Calculated properties

HISS run on a Ga vacancy near the interface of pseudomorphic In0.5Ga0.5As on InP(001), 5.2 Å into the In0.5Ga0.5As from interface 1, at a site bonded to 4 As, Fermi level at the VBM of In0.5Ga0.5As, against α-Ga (remark: one site in one model; the defect moves or rebonds away from this site; a hybrid's energy for a metal is a doubtful reference; not checked against measurements) finished: ΔH_f (q = +3) = 2.99 eV, ΔH_f (q = +2) = 3.38 eV, ΔH_f (q = 0) = 4.16 eV
r2SCAN on HSE06 geometries run on hexagonal La2O3 (P-3m1), N on O's site next to Si on La's site, charge -1, spin 1/2, on the O site with 4 La at a mean 2.39 Å, about C1 symmetry, nucleus: La with 7 O at 2.32 to 2.74 Å, 6.71 Å from the atom with the most spin (remark: this charge is never the stable one; the cell is far too small for this state) finished: Voronoi atomic spin population ρ = 0.007 electrons
harmonic transition-state theory on rev-vdW-DF2 run on the reaction Rh(EtCp)(chd)* + O* → Rh(EtCp)* + cyclo[CH(O)CHCH2CH2CHCH]* on Rh(100), chd: 1,3-cyclohexadiene (remark: this method missed its lab check on barriers; the path may rise further; only an estimate, as no saddle converged) finished: log10 k_fwd (s⁻¹ per site, unit coverages) at 200 °C = 6.9, log10 k_fwd (s⁻¹ per site, unit coverages) at 300 °C = 7.9, log10 k_fwd (s⁻¹ per site, unit coverages) at 400 °C = 8.6, log10 of the reverse rate constant in s⁻¹ at 300 °C, per site at unit coverages = -7.8
DFT-LDA run on polar orthorhombic (Pca21) HfO2 with Ca on 6.25% of the cation sites and compensating vacancies on 3.12% of the O sites, clamped to the polar phase's (001) plane at -2% biaxial strain, in its own lowest orientation, one quasi-random Hf30Ca2O62 cell (remark: not checked against measurements) finished: shortest pseudocubic lattice parameter = 4.881 Å, intermediate-length cell edge in the pseudocubic setting = 5.086 Å, longest pseudocubic lattice parameter = 5.218 Å
transition-state theory on r2SCAN+rVV10 run on single Mn adatom on F-terminated Si(111) (one F per surface Si atom) (remark: this method missed its lab check on barriers; functionals disagree on its spin; an idealized termination) finished: site-to-site jump frequency per path along the easiest direction at 25 °C = 2.8e+09 s⁻¹, site-to-site jump frequency per path along the easiest direction at 100 °C = 1.1e+10 s⁻¹, site-to-site jump frequency per path along the easiest direction at 250 °C = 4.9e+10 s⁻¹
HSE06 hybrid DFT run on SiO2 on 4H-SiC(1-100), C atom (bonded to 1 C at 1.29 Å and 2 Si at 1.84 to 1.86 Å; bonded to the added C; 0.7 Å into the amorphous SiO2 from the interface) at interstitial C (charge +2; 1.6 Å into the amorphous SiO2 from the interface) in a stack (remark: one small model of the interface; includes a wider rearrangement of the stack; atoms move off their sites) finished: ground-state intrinsic atomic orbital charge q_IAO of C = -0.85 e
r2SCAN+rVV10 run on (2×1)-reconstructed diamond(100), dimer atoms each terminated by one F, etch step (*C)2(*CF)CF + HF(g) → (*C)2CF2 + *CHF (HF breaking the C-C dimer bond), 1.01 nm² cell (remark: charges from the smooth valence density) finished: partial charge (Bader) on the reacting fluorine at the transition state = -0.57 e, partial charge (Bader) on the reacting hydrogen at the transition state = 0.16 e
r2SCAN meta-GGA run on interstitial oxygen near the interface between Al2O3 and Ge(001), 0.1 Å into the amorphous Al2O3 from interface 2, the lower (001) face of Ge against Al2O3, bonded to 1 Al + 2 Ge at charge 0, bonded to 2 Ge at charge -2, Fermi level at the VBM of Ge, against O2 molecules (remark: one site in one model; includes a wider rearrangement of the stack; its rebonding leaves an atom further out short of a bond; the defect moves or rebonds away from this site; not converged with the cell's size; not checked against measurements) finished: ΔH_f (q = -1) = -0.68 eV, ΔH_f (q = -2) = -0.40 eV
DD-r2SCAN + one-dimensional multiphonon theory with HSE06 coupling run on 3C-SiC, vacant C site, net spin 1 μB at charge +1 and 0 μB at charge 0 (remark: a lower electronic state was found; such values missed their lab check badly, and real capture can be far faster) finished: direct multiphonon-emission cross section for valence-band hole capture at 300 K, q = 0 = 2.1e-20 cm²
transition-state theory with Eckart tunneling on PW6B95-D3(BJ)//ωB97X-D3(BJ) run on oxidative addition RhH(CO)3(g) + Si2H6(g) → RhH(SiH3)2(CO)3(g) (remark: the same calculation in ωB97M-V missed its lab check on rates; may be far slower at low pressure) finished: log₁₀ of the rate coefficient in cm³ molecule⁻¹ s⁻¹ at 100 °C in the high-pressure limit = -17.0, log₁₀ of the rate coefficient in cm³ molecule⁻¹ s⁻¹ at 200 °C in the high-pressure limit = -16.4, log₁₀ of the rate coefficient in cm³ molecule⁻¹ s⁻¹ at 300 °C in the high-pressure limit = -16.1, log₁₀ of the rate coefficient in cm³ molecule⁻¹ s⁻¹ at 400 °C in the high-pressure limit = -15.8
HSE06 on r2SCAN geometries run on heavily zinc-doped GaSb (F-43m, 1.1×10²¹ dopant atoms/cm³ on 6.25% of the gallium sites), periodic array of neutral dopants, at the undoped r2SCAN+rVV10 lattice, no spin-orbit coupling (remark: this method missed its lab check) finished: shift of the absorption onset to higher energy on adding as many holes to the rigid bands of the undoped host = 0.694 eV, optical effective mass m*_opt (undoped host, rigid bands, same hole concentration) = 0.349 m0, unscreened intraband plasma energy ħω_p of the dopant-free host with the Fermi level rigidly shifted to the same hole density = 2.08 eV
PBEsol on r2SCAN geometries run on an extra B atom in amorphous TaB2, relaxed from the largest voids, mean over sites (remark: not checked against measurements; a learned potential made the glass) finished: solution energy referenced to bulk B = 0.20 eV
a mean-field microkinetic model on optB88-vdW//rev-vdW-DF2 (worse than guessing on published processes) run on thermal ALD of TiSi2 on Si-terminated C49-TiSi2(021) (axes a < c < b) from Ti(C6H6)2, then SiH3Cl, doses: 10 Pa for 2 s then 100 Pa for 10 s, with 5 s purges (remark: this model missed its lab check; growth from the precursor alone may be false; the model has no sink for the precursor's carbon, so any that stays limits growth; some by-products' volatility is assumed; saturation is unsure, as dense layers rebuild the surface; no growth of TiSi2, with solid SiC favoured; that may be false, as this functional puts deposition too far uphill; the lack of growth may be false, as a ligand can't leave in the model) finished: net per-cycle Si growth at 100 °C = 0.00 atoms/nm², net per-cycle Ti growth at 100 °C = 0.00 atoms/nm², net per-cycle Si growth at 200 °C = 0.00 atoms/nm², net per-cycle Ti growth at 200 °C = 0.00 atoms/nm², net per-cycle Si growth at 300 °C = 0.014 atoms/nm², net per-cycle Ti growth at 300 °C = 0.0069 atoms/nm²
r2SCAN meta-GGA run on amorphous oxide with a metal composition of In:Ga:Zn = 1:4:1, Ga atom (bonded to 5 O; 3.71 Å from the defect) at an O vacancy (charge 0; the missing O was bonded to 3 Ga; nearest metals Ga at 1.4 Å, Ga at 1.7 Å, Ga at 2.0 Å, Ga at 3.3 Å and Ga at 3.7 Å) (remark: not checked against measurements; a learned potential made the glass; includes a lasting rearrangement of the glass; with the core hole its sign may differ) finished: initial-state Ga 1s core-level binding energy shift relative to the Ga average in the defect-free film = 0.26 eV, Ga 1s binding energy shift without final-state effects, relative to the same atom in the absence of the defect = 0.36 eV
ωB97X-D3(BJ) run on the transition state of the gas-phase ligand exchange MoO2Cl2 + Ga(CH3)3 → MoO2(CH3)Cl + Ga(CH3)2Cl, singlet path finished: breaking Mo–Cl bond length = 2.26 Å, Mayer bond order (MBO) of the Mo–Cl bond being broken = 1.04, breaking Ga–C bond length = 2.03 Å, Mayer bond order (MBO) of the Ga–C bond being broken = 0.80, length of the forming Mo–C bond = 2.91 Å, Mayer bond order between the bond-forming Mo and C atoms = 0.28
rev-vdW-DF2 on r2SCAN+rVV10 geometries run on a-In2O3, reaction In-O + NH3 → In-NH2 + H-O of one molecule with one In-O bond, at one 2.24 Å bond picked as typical, with the attacked In bonded to 6 O, and the leaving O to 4 In at angles of 99°, 100° and 103° to the bond (remark: barely checked against measurements; a learned potential made the glass; other bonds change too; probably about 0.2 eV too low, to judge by coupled cluster on molecules; the search is unsure in glasses with a metal; includes the molecule's move from another atom, where it may react more easily; the attacked bond doesn't fully break) finished: E_a (from the molecule's lowest state next to the bond) = 0.98 eV
r2SCAN with half a core hole run on amorphous In-Zn mixed oxide with a molar In-to-Zn ratio of 5:1, O atom (neighbours In at 2.04 Å (which has 5 O), In at 2.07 Å (6 O), In at 2.11 Å (5 O)), defect-free, quenched sample 5, rearranged to a lower form, 1 eV broadening, energy scale calibrated to ZnO's measured peak (remark: not checked against measurements; a learned potential made the glass) finished: O K-edge absorption cross section at the 1st of 4 peaks = 0.91 Mb, O K-edge XAS peak cross-section (peak 2 of 4) = 0.79 Mb, photoabsorption cross-section σ at the 3rd of 4 O K-edge peaks = 0.69 Mb, O K-edge absorption cross section at the 4th of 4 peaks = 0.68 Mb
DD-PBE0 on HSE06 geometries run on monoclinic HfO2, C on the O site next to Nb on the Hf site, charge 0, spin 1/2, on the O site with 4 Hf at a mean 2.20 Å, about C1 symmetry, nucleus: Hf with 6 O at 2.03 to 2.25 Å and 1 C at 2.37 Å, 2.37 Å from the atom with the most spin (remark: hardly checked against measurements for such a metal; this charge is never the stable one; the isotropic part lacks core polarization) finished: A_iso(¹⁷⁷Hf) = 72.4 MHz, dipolar ¹⁷⁷Hf hyperfine coupling constant T (A∥ = a_iso + 2T) = 12.0 MHz
HSE06 hybrid DFT run on diamond-cubic Ge (Fd-3m), N on Ge's site next to a vacancy of Ge, at the measured lattice, charge -2, spin 1/2, about Cs symmetry, nucleus: Ge with 4 Ge at 2.45 to 2.49 Å, 4.33 Å from the atom with the most spin, mean of 2 alike (remark: probably depends on the cell's size; sensitive to the k-mesh; the isotropic part lacks core polarization) finished: smallest-magnitude principal value of the ⁷³Ge hyperfine tensor = -8.20 MHz, ⁷³Ge A-tensor principal component (second largest in magnitude) = -8.54 MHz, ⁷³Ge A-tensor eigenvalue of largest magnitude = -14.7 MHz
ωB97M-V/C-PCM//B3LYP-D4 run on the aqueous cleavage of the Si-N bond of Si(OSiH3)2(NH2)-NHSiH3 (a cluster model of silicon oxynitride) by HF with H3PO4, 3 further explicit waters, etchant at 1 mol/L, its parts already together, associative path (remark: this method missed its lab check; probably overstates the barrier, as another protonated group would leave first; ωB97M-V's Si-N barriers are far below those from measured etch rates) finished: overall free-energy barrier ΔG‡ (25 °C, largest climb from the reactants or any earlier minimum) = 74.9 kJ/mol, decadic logarithm of the Eyring–Polanyi rate per bond in s⁻¹ at 25 °C with the pre-formed etchant complex at 1 mol dm⁻³ = -0.3
ωB97X-D3(BJ) run on WCl4 + GeH3Cl abstraction channel of the gas-phase WCl5 + GeH3 reaction finished: reaction entropy ΔS_r (298 K, 1 bar) = 7.6 J/(mol K), reaction zero-point energy change ΔE_ZPE = 7.1 kJ/mol
ωB97M-V/SMD//B3LYP-D4 run on Si–N bond cleavage in water of the SiON model cluster Si(OSiH3)(NH2)2–NHSiH3 by HF2⁻ accompanied by NH4⁺, 3 further explicit waters, etchant at 1 mol/L, its parts already together, associative path (remark: this method missed its lab check) finished: Int3 adduct free energy vs. free reactants (25 °C) = -59.9 kJ/mol, relative Gibbs energy of TS4 (2 H transfers, 25 °C, separated reactants taken as zero) = -10.8 kJ/mol, relative Gibbs energy of intermediate 4 (adduct, 25 °C, separated reactants taken as zero) = -24.8 kJ/mol, Gibbs free energy of the fifth transition state (Si–N bond cleavage) relative to the separated reactants at 25 °C = -7.1 kJ/mol, Gibbs free energy of the product complex relative to the separated reactants at 25 °C = -95.1 kJ/mol
rev-vdW-DF2 run on SiHI3 on the Ni-terminated (100) surface of δ-Ni2Si (axes b < a < c) bearing 15.3 Si atoms per nm², 1.05 nm² cell (remark: this method missed its lab check on clean surfaces) finished: adsorption energy (negative values indicate binding) = -0.77 eV
DFT (PBEsol) run on Ti substituting for Sc at the coincidence interface of Al3Sc(111) with Ti-terminated TiN(111), one solute atom per 0.87 nm², matched at 1:4 surface cells, rotated by 0°, TiN strained by -3.4% and -3.4% (remark: the same calculation in r2SCAN missed its lab check; an idealized interface, with no sites tried inside the TiN; the conductor would break within itself first) finished: Rice-Wang strengthening energy per solute atom (positive = strengthening, negative = embrittling), solute remaining on the TiN surface = 3.33 eV
DD-r2SCAN + one-dimensional multiphonon theory with HSE06 coupling run on rutile SnO2, Tc on the Sn site, net spin 1 μB at charge +2 and 2 μB at charge +1 (remark: such values missed their lab check badly, and real capture can be far faster) finished: direct multiphonon-emission cross section for valence-band hole capture at 300 K, q = +1 = 7.2e-19 cm²
HSE06 on r2SCAN geometries run on amorphous In-Ga mixed oxide with a molar In-to-Ga ratio of 3:1, O atom (bonded to 3 In; 2.55 Å from the defect) at an O vacancy holding two H (charge +2; as one H on metal and a hydroxyl; the missing O was bonded to 3 In and 1 Ga; nearest metals In at 2.1 Å, Ga at 2.2 Å, In at 2.2 Å, In at 2.5 Å and In at 3.4 Å) (remark: such values missed their lab check; a learned potential made the glass) finished: ¹⁷O NMR quadrupolar coupling parameter C_Q = 6.12 MHz
r2SCAN-D4//ωB97X-D3(BJ) run on gas-phase dissociation SbCl2(NHtBu) → SbCl(NHtBu) + Cl (remark: not checked against measurements) finished: bond dissociation energy (BDE) at 0 K = 3.52 eV
r2SCAN+rVV10 run on hydrogenated amorphous silicon carbide (SiC:H) with 42% H (modelled as Si40C44H60), reaction Si-C + HCl → Si-Cl + H-C of one molecule with one Si-C bond, at one 1.88 Å bond picked for a low transition state, with the attacked Si bonded to 3 C and 1 Si, and the leaving C to 2 H and 2 Si at angles of 111°, 111° and 112° to the bond, in the product (remark: the glass is a bond-switching model) finished: Bader charge on the attacked Si atom = 1.93 e, Bader charge q(C) of the leaving atom = -0.72 e, Bader charge q of the Cl from the incoming molecule = -0.77 e, Bader effective charge of the H atom that undergoes transfer = 0.00 e
TASK on r2SCAN geometries run on InSb (F-43m) with Si on 6.25% of the In sites (9.0×10²⁰ cm⁻³), periodic array of neutral dopants, at the undoped r2SCAN+rVV10 lattice, no spin-orbit coupling (remark: not checked against measurements) finished: band velocity at the Fermi surface normalized to the undoped band's (corrected for the dopant array's band folding) = 0.99, Fermi-surface spectral weight of the unfolded band = 81 %, silicon admixture in the band at the Fermi energy = 7.3 %, projected weight of the undoped band on the atom to be replaced, at the Fermi surface = 3.0 %
PBE0-D3(BJ)/SMD//B3LYP-D4 run on Si-Si bond scission of SiH3-SiH3 by water in aqueous solution (silicon cluster model), 6 further explicit waters, in pure water, associative path (remark: this method missed its lab check; the change with temperature is unreliable) finished: common logarithm of the transition-state theory (TST) rate per bond per second in pure water at 80 °C = -5.5, common logarithm of the transition-state theory (TST) rate per bond per second in pure water at 160 °C = -3.6
transition-state theory on RPBE with r2SCAN+rVV10's prefactor run on a single Ta adatom on Pt(111) under 3% of biaxial compression (remark: not checked against measurements; only a scale, as the barrier is under 3 kT) finished: site-to-site jump frequency per path along the easiest direction at 100 °C = 2.7e+11 s⁻¹, site-to-site jump frequency per path along the easiest direction at 250 °C = 5.6e+11 s⁻¹, site-to-site jump frequency per path along the easiest direction at 400 °C = 8.3e+11 s⁻¹
r2SCAN meta-GGA run on Sn_Ga-H complex near the a-HfO2/a-InGa3Zn2O8 interface, 1.2 Å into the amorphous InGa3Zn2O8 from interface 1 (remark: one site in one model; includes a wider rearrangement of the stack; not checked against measurements) finished: energy gain on capture of a free H atom (positive if bound) without change of the charge state +1 = 0.59 eV, energy required to remove the H atom to a free atom, with the Fermi level at the VBM of amorphous InGa3Zn2O8 = 4.93 eV, hydrogen binding energy (positive when bound, relative to the free atom) for a midgap Fermi level in amorphous InGa3Zn2O8 = 4.07 eV, binding energy E_b referenced to an isolated H atom, positive for a bound state, for the Fermi level at the conduction band minimum of amorphous InGa3Zn2O8 = 3.22 eV